DFT results

LiCl (space group P63mc) | r²SCAN+rVV10 | shear modulus of elasticity 9 GPa | E 24 GPa [expt.: LiCl (NaCl structure, Fm-3m): Young's modulus 47.97 GPa (polycrystal, 298 K, Voigt-Reuss-Hill average of single-crystal constants, from single-crystal elastic constants); LiCl (rock salt, Fm-3m): shear modulus 19.23 GPa (295 K, Hill average of measured single-crystal constants, ultrasonic pulse)]
LaPS (space group Pnma) | r2SCAN | shear modulus of elasticity 44 GPa | E 109 GPa
Mn2Rh (space group I4/mmm) | r2SCAN | calculated band gap 0.00 eV
half-Heusler TaCoSn (space group F-43m) | r2SCAN | K0 180 GPa
CePd2Sn2(103) (space group P21/m) | r2SCAN | surface energy σ 0.99 J/m2
AgCu2PS4 (space group Pmn21), (120) surface | r2SCAN | surface energy σ 0.22 J/m2
AlTi2O5 (space group Cmcm) | PBEsol+DMFT at 600 K | relative DMFT spectral weight of the magnetic ions at the poorer gap edge (taken as 0 for no gap or a gap set by a wide band) 0.00 %
HfTa2B6 (space group P6/mmm) | r2SCAN | ρ_calc 11.96 g/cm3 | E_compound − E_competing phases 38 meV/atom | cohesive energy 7.42 eV per atom | DOS at the Fermi level 0.24 per eV per atom
Ti6InSb (space group Pm-3) | r2SCAN | enthalpy of formation -0.32 eV per atom
NiRhF6 (space group R-3) | r²SCAN+U | K0 45 GPa
Ca3SbBO3 (space group P63/mmc) | r²SCAN+rVV10 | ρ_calc 3.47 g/cm3 | E_compound − E_competing phases -37 meV/atom | cohesive energy 5.67 eV per atom
L12 Fe3Pt(110) (space group Pm-3m) | r2SCAN | surface energy σ 2.15 J/m2
Ag2SnTeSe2 (space group Cmc21) | r²SCAN+rVV10 | mean atomic volume 29.2 Å^3/atom
BaPt2As2 (space group I4/mmm) | r2SCAN | net magnetic moment μ 0.00 μB per atom
Ti2GaC MAX phase | r²SCAN+DMFT at 600 K with a fixed double counting, paramagnetic | DMFT bandgap Eg in the PM phase 0.0 eV | DMFT mass renormalization 1.12 | Sommerfeld coefficient γ per formula unit from DMFT 3.0 mJ/(mol K²) | instantaneous on-site magnetic moment m_inst (DMFT) 1.53 μ_B | DMFT persistent local moment 0.06 μ_B
ZrTaN(210) (space group P4/nmm) | r2SCAN | surface energy σ 2.38 J/m2
Sc3Co2 (space group C2/m) | r2SCAN | maximum magnetic moment on an individual atom 0.98 μ_B | magnetization 0.00 T | magnitude of the spin polarization at the Fermi level 0.00 % | magnetic energy difference ΔE = E_other − EFM (lowest-energy other order) -7 meV per magnetic atom
PtIn(20-1) (space group C2/m) | r2SCAN | surface energy σ 1.24 J/m2
Sr2FeTaO6 (space group P21/c) | r²SCAN+U | enthalpy of formation -3.02 eV per atom
Au7Tl2 (space group R-3m) | r2SCAN | enthalpy of formation 0.00 eV per atom
RbFeSi2O6 (space group C2/c) | r²SCAN+U | mean atomic volume 11.9 Å^3/atom
TaFeGe (space group Pnma) | PBEsol | net magnetic moment μ 0.00 μB per atom
Cu2NiSiO5 (space group C2/m) | r²SCAN+U | enthalpy of formation -1.65 eV per atom
ZrSnTe (space group P4/nmm) | r2SCAN | enthalpy of formation -0.78 eV per atom